First-principles data

When gaseous SiMeF2 (name: difluoro(methyl)silicon) is calculated with ωB97M-V without VV10//ωB97X-D3(BJ) (remark: not checked against measurements), the mean static electronic polarizability is 6.21 Å³.
We ran RPBE//rev-vdW-DF2 on SiClF3* → SiF3* + Cl* on Co/Si-terminated CoSi(100) (remark: not checked against measurements) and found that its reaction energy (each species adsorbed separately) is -0.91 eV.
We ran HSE06 on substitutional N at the O site in a-InGaZnO with In:Ga:Zn = 5:1:3 (Fermi energy set to the CBM, with respect to ½N2 and ½O2) (remark: a learned potential made the glass; not checked against measurements, and a related check on crystals missed) and found that its standard deviation over sites of the formation energy (charge +1) is 0.37 eV and its standard deviation over sites of the formation energy (charge -1) is 0.41 eV.
When an N atom (in C6H18HfN3; bonded to 2 C and Hf; one of 2 alike) of the adsorbed product of the step O-H* + Hf(NMe2)4 → O-Hf(NMe2)3* + HNMe2 on hydroxylated β-Ga2O3(010), with 5.8 terminal OH and 5.8 bridging OH per nm² (coverage 0.73 per nm²) is calculated with r²SCAN+rVV10 (remark: the product may have lower forms), the shortest bond length N-C is 1.44 Å, the longest bond length N-C is 1.45 Å, the bond length N-Hf is 2.05 Å and the height above the adsorbate-free surface's top heavy atom is 1.7 Å.